Calculated properties

At the PBEsol level, a perovskite BaZrO3 supercell of 8 formula units with 1 Zr replaced by Ga and another 1 by Ta (lowest-energy configuration found, zero stress, space group P4/m, pseudocubic axes with a ≤ b ≤ c) (remark: the same calculation in PBEsol on the r2SCAN+rVV10 structure missed its lab check) shows an electronic dielectric constant along a of 4.97, a relative permittivity at optical frequencies for E ∥ b of 4.97 and a cc component of the high-frequency dielectric tensor ε_∞ of 4.98.